Calculated properties

amorphous SiO2 with 4.1 OH per nm², trimethylaluminium adsorbed on a full inhibitor layer of bis(dimethylamino)dimethylsilane (bound by SiMe2(NMe2)2 + H* → SiC4H12N* + C2H7N; 2.1 per nm²), 1.45 nm² cell | r2SCAN+rVV10 (remark: not checked against measurements; one patch of a glass that a learned potential made; the slab has a lower form) | adsorption energy for molecular (undissociated) adsorption, negative if favorable -1.29 eV
a-Si<sub>3</sub>N<sub>4</sub> surface bearing 4.3 NH<sub>2</sub> groups and 4.3 NH groups per nm², (cyclopentadienyl)tris(dimethylamido)hafnium adsorbed on a full inhibitor layer of benzenethiol (bound by PhSH + NH2* → C6H5S* + NH3; 3.4 per nm²), A = 1.16 nm² per cell | ωB97M-V//r2SCAN+rVV10 (remark: not checked against measurements; one patch of a glass that a learned potential made; the slab has a lower form) | adsorption energy for molecular (undissociated) adsorption, negative if favorable -0.88 eV
amorphous Al<sub>2</sub>O<sub>3</sub> surface with an OH density of 7.2 nm⁻², H2 adsorbed on a full inhibitor layer of iodoethane (bound by EtI + H* → C2H5* + HI; 4.5 per nm²), A = 1.11 nm² per cell | rev-vdW-DF2//r2SCAN+rVV10 (remark: r2SCAN+rVV10 missed its lab check on layers' densities and losses; one patch of a glass that a learned potential made; the slab has a lower form) | adsorption energy for molecular (undissociated) adsorption, negative if favorable -0.11 eV
bare W(110) surface, (cyclopentadienyl)tris(dimethylamido)hafnium adsorbed on a full inhibitor layer of methanethiol (bound by MeSH → CH3S* + ½ H2; 8.1 per nm²), less one molecule per cell,, A = 1.48 nm² per cell | rev-vdW-DF2//r2SCAN+rVV10 (remark: not checked against measurements; its electronic state is in doubt; the reference layer relaxed to a lower form) | adsorption energy for molecular (undissociated) adsorption, negative if favorable -0.61 eV
bare Ru(0001) surface, bis(diethylamino)silane adsorbed on a full inhibitor layer of (dimethylamino)trimethylsilane (bound by SiMe3(NMe2) → SiC5H14N* + ½ H2; 1.9 per nm²), A = 1.57 nm² per cell | optB88-vdW//r2SCAN+rVV10 (remark: not checked against measurements; it binds more strongly between the inhibitors) | adsorption energy for molecular (undissociated) adsorption, negative if favorable -0.70 eV
clean TiN(100) surface, WF6 adsorbed on a full inhibitor layer of butanethiol (bound by BuSH → C4H9S* + ½ H2; 5.6 per nm²), A = 1.78 nm² per cell | optB88-vdW//r2SCAN+rVV10 (remark: not checked against measurements; its electronic state is in doubt; the reference layer relaxed to a lower form) | adsorption energy for molecular (undissociated) adsorption, negative if favorable -0.56 eV
amorphous HfO<sub>2</sub> surface with an OH density of 6.7 nm⁻², pyridine adsorbed, A = 1.19 nm² per cell | optB88-vdW//r2SCAN+rVV10 (remark: not checked against measurements; one patch of a glass that a learned potential made) | adsorption energy for molecular (undissociated) adsorption, negative if favorable -1.40 eV
bare Cu(111) surface, HfCl4 adsorbed on a full inhibitor layer of HCOOH (bound by HCOOH → CHO2* + ½ H2; 6.7 per nm²), less one molecule per cell,, A = 1.48 nm² per cell | optB88-vdW//r2SCAN+rVV10 (remark: not checked against measurements) | adsorption energy for molecular (undissociated) adsorption, negative if favorable -2.09 eV